First-principles data

At the DFT-r2SCAN level, Y<sub>4</sub>AlSn<sub>3</sub> [Pmm2] shows a 400–700 nm absorption cross section per volume of a sphere in water in the small-particle limit of 14 μm²/μm³ and a 700–1350 nm absorption cross section per volume of a sphere in water in the small-particle limit of 7.7 μm²/μm³.
At the DFT-r2SCAN level, Ti<sub>4</sub>RuRh<sub>3</sub> [P4/mmm] shows a 400–700 nm absorption cross section per volume of a sphere in water in the small-particle limit of 9.0 μm²/μm³ and a 700–1350 nm absorption cross section per volume of a sphere in water in the small-particle limit of 6.9 μm²/μm³.
According to DFT-r2SCAN, SrPd<sub>3</sub>Sn [Imma] has a 400–700 nm absorption cross section per volume of a sphere in water in the small-particle limit of 20 μm²/μm³ and a 700–1350 nm absorption cross section per volume of a sphere in water in the small-particle limit of 7.6 μm²/μm³.
At the DFT-r2SCAN level, CaNiGeN [P4/nmm] shows a 400–700 nm absorption cross section per volume of a sphere in water in the small-particle limit of 19 μm²/μm³ and a 700–1350 nm absorption cross section per volume of a sphere in water in the small-particle limit of 8.4 μm²/μm³.
At the DFT-r2SCAN level, Mg3NbRh4 [I4/mmm] shows a 400–700 nm absorption cross section per volume of a sphere in water in the small-particle limit of 14 μm²/μm³ and a 700–1350 nm absorption cross section per volume of a sphere in water in the small-particle limit of 4.5 μm²/μm³.
According to r²SCAN+rVV10, La4GaPS2 [P2/m] has a 400–700 nm absorption cross section per volume of a sphere in water in the small-particle limit of 20 μm²/μm³ and a 700–1350 nm absorption cross section per volume of a sphere in water in the small-particle limit of 11 μm²/μm³.
At the DFT-r2SCAN level, MgPd<sub>6</sub>Al [P4/mmm] shows a 400–700 nm absorption cross section per volume of a sphere in water in the small-particle limit of 16 μm²/μm³ and a 700–1350 nm absorption cross section per volume of a sphere in water in the small-particle limit of 5.4 μm²/μm³.
According to DFT-r2SCAN, LaPdP [I4<sub>1</sub>md] has a 400–700 nm absorption cross section per volume of a sphere in water in the small-particle limit of 13 μm²/μm³ and a 700–1350 nm absorption cross section per volume of a sphere in water in the small-particle limit of 4.0 μm²/μm³.
At the DFT-r2SCAN level, LaCuSn<sub>3</sub> [Cmmm] shows a 400–700 nm absorption cross section per volume of a sphere in water in the small-particle limit of 16 μm²/μm³ and a 700–1350 nm absorption cross section per volume of a sphere in water in the small-particle limit of 4.5 μm²/μm³.
At the DFT-r2SCAN level, Na<sub>2</sub>YF<sub>6</sub> [P-62m] shows a 400–700 nm absorption cross section per volume of a sphere in water in the small-particle limit of 1.3 μm²/μm³ and a 700–1350 nm absorption cross section per volume of a sphere in water in the small-particle limit of 17 μm²/μm³.
At the DFT-r2SCAN level, Sr<sub>2</sub>MgIr<sub>2</sub> [Immm] shows a 400–700 nm absorption cross section per volume of a sphere in water in the small-particle limit of 18 μm²/μm³ and a 700–1350 nm absorption cross section per volume of a sphere in water in the small-particle limit of 6.6 μm²/μm³.
According to DFT-r2SCAN, Sr<sub>2</sub>Rh<sub>3</sub>IrGa<sub>4</sub> [P-4m2] has a 400–700 nm absorption cross section per volume of a sphere in water in the small-particle limit of 21 μm²/μm³ and a 700–1350 nm absorption cross section per volume of a sphere in water in the small-particle limit of 4.9 μm²/μm³.
At the DFT-r2SCAN level, WRh2Pd [Pmmn] shows a 400–700 nm absorption cross section per volume of a sphere in water in the small-particle limit of 6.4 μm²/μm³ and a 700–1350 nm absorption cross section per volume of a sphere in water in the small-particle limit of 3.1 μm²/μm³.
According to DFT-r2SCAN, Pd<sub>4</sub>Cu [I4/mmm] has a 400–700 nm absorption cross section per volume of a sphere in water in the small-particle limit of 17 μm²/μm³ and a 700–1350 nm absorption cross section per volume of a sphere in water in the small-particle limit of 3.3 μm²/μm³.
According to DFT-r2SCAN, Tb<sub>2</sub>RhSi<sub>3</sub> [P6<sub>3</sub>/mmc] has a 400–700 nm absorption cross section per volume of a sphere in water in the small-particle limit of 15 μm²/μm³ and a 700–1350 nm absorption cross section per volume of a sphere in water in the small-particle limit of 5.6 μm²/μm³.
At the DFT-r2SCAN level, BaCu2In [P63/mmc] shows a 400–700 nm absorption cross section per volume of a sphere in water in the small-particle limit of 33 μm²/μm³ and a 700–1350 nm absorption cross section per volume of a sphere in water in the small-particle limit of 5.9 μm²/μm³.
At the DFT-r2SCAN level, Pd<sub>8</sub>AsP<sub>2</sub> [C2/m] shows a 400–700 nm absorption cross section per volume of a sphere in water in the small-particle limit of 18 μm²/μm³ and a 700–1350 nm absorption cross section per volume of a sphere in water in the small-particle limit of 5.4 μm²/μm³.
At the DFT-r2SCAN level, Y<sub>2</sub>Co<sub>2</sub>AlSn<sub>3</sub> [Cm] shows a 400–700 nm absorption cross section per volume of a sphere in water in the small-particle limit of 13 μm²/μm³ and a 700–1350 nm absorption cross section per volume of a sphere in water in the small-particle limit of 4.3 μm²/μm³.
According to DFT-r2SCAN, FeCoGaAl [Pmmm] has a 400–700 nm absorption cross section per volume of a sphere in water in the small-particle limit of 17 μm²/μm³ and a 700–1350 nm absorption cross section per volume of a sphere in water in the small-particle limit of 6.2 μm²/μm³.
At the DFT-r2SCAN level, Sc4ZrGa5 [P4/mmm] shows a 400–700 nm absorption cross section per volume of a sphere in water in the small-particle limit of 13 μm²/μm³ and a 700–1350 nm absorption cross section per volume of a sphere in water in the small-particle limit of 6.6 μm²/μm³.
At the DFT-r2SCAN level, D019 trinickel aluminide shows a 400–700 nm absorption cross section per volume of a sphere in water in the small-particle limit of 18 μm²/μm³ and a 700–1350 nm absorption cross section per volume of a sphere in water in the small-particle limit of 3.2 μm²/μm³.
At the DFT-r2SCAN level, ScPd2Sb [I4/mmm] shows a 400–700 nm absorption cross section per volume of a sphere in water in the small-particle limit of 15 μm²/μm³ and a 700–1350 nm absorption cross section per volume of a sphere in water in the small-particle limit of 3.4 μm²/μm³.
According to DFT-r2SCAN, Ca<sub>6</sub>In<sub>5</sub>Al [Cmmm] has a 400–700 nm absorption cross section per volume of a sphere in water in the small-particle limit of 22 μm²/μm³ and a 700–1350 nm absorption cross section per volume of a sphere in water in the small-particle limit of 6.4 μm²/μm³.
According to DFT-r2SCAN, BaMgAlSn<sub>2</sub> [I-4m2] has a 400–700 nm absorption cross section per volume of a sphere in water in the small-particle limit of 11 μm²/μm³ and a 700–1350 nm absorption cross section per volume of a sphere in water in the small-particle limit of 5.6 μm²/μm³.